Crystal	Symmetry	Case	Functional	Remark	Result
porous organosilicate glass (SiCOH) with two methyl groups to three Si (modelled as Si27C18O45H54)	-	reaction Si-CH3 + HBr → Si-Br + CH4 of one molecule with one Si-CH3 bond, at the bond with the lowest transition state found	r2SCAN+rVV10	barely checked against measurements; the glass is a bond-switching model; probably about 0.2 eV too low, to judge by coupled cluster on molecules	reaction barrier measured from the molecule's most stable state beside the bond 1.66 eV
amorphous In-Ga-Zn oxide (In:Ga:Zn = 1:1:2)	-	O atom (neighbours Zn at 1.90 Å (which has 4 O), Zn at 1.94 Å (4 O), Zn at 2.06 Å (4 O), In at 2.28 Å (4 O); 3.19 Å from the defect) at an O vacancy with one H 4.7 Å away (charge 0; as H on metal; the missing O was bonded to 1 In and 2 Zn; the metals nearest to the vacant site are In at 1.6 Å, Zn at 2.2 Å, Zn at 2.4 Å, Zn at 3.1 Å and Ga at 3.4 Å)	DFT (r2SCAN)	a learned potential made the glass; it may ionize in a larger cell; this form is never the stable one in HSE06	s-orbital spin population in the atom's PAW sphere 0.007 electrons; p component of the local spin magnetization in the PAW sphere 0.078 electrons
amorphous mixed oxide of indium, gallium and zinc in the atomic proportions 2:1:1	-	O atom (bonded to 2 In and 1 Ga; 3.60 Å from the defect) at an O vacancy holding one H (charge -1; as H on metal; the missing O was bonded to 1 In, 1 Ga and 1 Zn; nearest metals Ga at 1.5 Å, In at 1.8 Å, Zn at 2.1 Å, In at 3.6 Å and In at 3.6 Å)	DFT (r2SCAN)	not checked against measurements; a learned potential made the glass; it may ionize in a larger cell; metals trap two of the electrons, and in HSE06 such forms are almost never as stable as charge +1; without the cell's charged background, about 0.2 eV higher per unit of positive charge; with the core hole its sign may differ	initial-state ΔBE(O 1s) vs. the O mean in the defect-free film 0.08 eV; initial-state O 1s core-level binding energy shift relative to the same atom in the defect-free structure -0.13 eV
Si52N56H16 supercell representing Si-rich amorphous SiN:H with 13 at% H	-	one N2 molecule	transition-state theory on r2SCAN on r2SCAN+rVV10 geometries	not checked against measurements; the glass is a bond-switching model; for the intact gas, which may also react with the glass; may be too low, as a cell with no path isn't counted; uncertain by an order of magnitude or more; a real film may be far more permeable; in some cells the gas reacts beyond the saddle, or the gas is partly an ion, which semilocal DFT favours	log10 of the permeation coefficient in mol/(m·s·Pa) (low-pressure limit, 25 °C, median of 3 cells) -94.6; log10 of the permeation coefficient in mol/(m·s·Pa) (low-pressure limit, 200 °C, median of 3 cells) -65.4; log10 of the permeation coefficient in mol/(m·s·Pa) (low-pressure limit, 400 °C, median of 3 cells) -50.6
solid Ba(C5Me5)2(C4H13N3) (C4H13N3 has SMILES NCCNCCN)	-	molecular crystal, space group C2/c, 4 formula units per primitive cell, an ordered model of a disordered crystal	r2SCAN-D4//rev-vdW-DF2	the same calculation in rev-vdW-DF2 missed its lab check on differences between like compounds; melting and decomposition are ignored; this method overstates metal-organics' vapor pressures, on average over tenfold; a very soft mode may overstate the entropy and pressure	log10 of the 25 °C saturation vapor pressure in Pa -9.2; log10 of the 225 °C saturation vapor pressure in Pa 1.7; log10 of the 275 °C saturation vapor pressure in Pa 3.1; log10 of the 325 °C saturation vapor pressure in Pa 4.4; sublimation point at 1 Torr 512 K
aluminum nitride (AlN)	-	complex formed by a lithium dopant on an aluminum site and a lithium dopant on an aluminum site, charge -1, spin 1/2, about C1 symmetry, nucleus: N with 4 Al at 1.89 to 1.90 Å, 2.83 Å from the atom with the most spin	DD-PBE0 on HSE06 geometries	the ground state is unsure	isotropic hyperfine parameter A_iso of ¹⁴N 5.47 MHz; dipolar hyperfine coupling T of ¹⁴N (A∥ = A_iso + 2T) 1.47 MHz; ¹⁴N NQCC 0.16 MHz; spin density integrated over the atom's Voronoi cell 0.026 electrons
rocksalt AlN co-doped with 4.17% Zn on the cation sublattice and 4.17% O on the anion sublattice	-	stress-free, one quasi-random Al46Zn2N46O2 cell	r2SCAN+rVV10	-	cell volume normalised by the number of cation sites 16.56 Å³
4H-silicon carbide	-	complex formed by a vanadium dopant on a silicon site and a boron dopant on a carbon site, 4H polytype, charge -1, spin 1/2, on the quasi-cubic site of C and the quasi-cubic site of Si, about Cs symmetry, nucleus: Si with 4 C at 1.86 to 1.89 Å, 3.11 Å from the atom with the most spin, mean of 2 alike	hybrid DFT (HSE06)	a mean over unlike nuclei or directions; sensitive to the k-mesh; the isotropic part lacks core polarization	isotropic HFCC of ²⁹Si -30.8 MHz; ²⁹Si dipolar hyperfine coupling T (A∥ = a_iso + 2T) -1.53 MHz
diamond (carbon)	-	complex formed by a substitutional sulfur dopant and a substitutional magnesium dopant, charge -1, spin 1/2, about Cs symmetry, nucleus: C with 3 C at 1.52 to 1.54 Å and 1 S at 1.71 Å, 1.71 Å from the atom with the most spin, mean of 2 alike	hybrid DFT (HSE06)	this charge is never the stable one; probably depends on the cell's size	A_iso(¹³C) 32.5 MHz; b(¹³C) (where A∥ = a + 2b) 0.99 MHz; spin density integrated over the atom's Voronoi cell 0.020 electrons; s-orbital spin population in the atom's PAW sphere 0.004 electrons; integrated p spin density inside the atomic PAW sphere -0.001 electrons
gas-phase dissociative ionization e⁻ + ScPhCl2 → ScCl2⁺ + Ph + 2 e⁻	-	-	r2SCAN-D4//ωB97X-D3(BJ)	not checked against measurements	thermodynamic threshold energy at 0 K 10.32 eV
CH2OH* on Rh(111) at an acac precoverage of 1.9 nm⁻²	-	1.57 nm² cell, acac: acetylacetonate	optB88-vdW//rev-vdW-DF2	the same calculation in rev-vdW-DF2 missed its lab check on clean surfaces	formation energy taking CH4(g), H2O(g) and H2(g) as reference states 0.80 eV
beta-silicon nitride	P63/m	palladium dopant on a silicon site, charge +1, spin 1/2, about Cs symmetry, nucleus: N with 2 Si at 1.75 Å and 1 Pd at 1.83 Å, 1.83 Å from the atom with the most spin	PBEsol on HSE06 geometries	-	isotropic hyperfine parameter A_iso of ¹⁴N 8.43 MHz; dipolar hyperfine coupling T of ¹⁴N (A∥ = A_iso + 2T) 6.12 MHz; ¹⁴N NQCC -1.43 MHz; spin density integrated over the atom's Voronoi cell 0.077 electrons